DFT results

crystal  symmetry  theory  incompressibility [GPa]
IrPd₂PtCu₄As  Amm2  r²SCAN+rVV10  195
HfS3  P21/m  r²SCAN+rVV10  45